compound	symmetry	theory	theoretical E_g^dir [eV]
monoclinic C₇H₁₁NO₄	P2₁, No. 4	HSE06+D3(BJ)	6.416